[revPBE0] MnRe3Ga4Si4 (No. 107), uniaxially strained by +1.5% along [110]: computed band gap = 1.69 eV
[r2SCAN] Zn2TiO4 (C2/m): formation enthalpy = -2.33 eV/atom; vs lab value: Zn2TiO4 (Fd-3m): formation enthalpy = -393.1 kcal/mol, or -2.435 eV/atom (298 K)
[PET-OMAD-S (machine-learned potential)] layered hexagonal MgMoN2, +1.5% equibiaxial strain in (10-10): total energy per atom referenced to zero strain = 7.412 meV/atom, average in-plane normal stress (+ tensile, − compressive) = 7.951 GPa
[PBEsol] B2NP (No. 160), +1.5% equibiaxial strain in (10-10) (remark: without LO-TO splitting): highest optical phonon frequency at Γ = 947 cm-1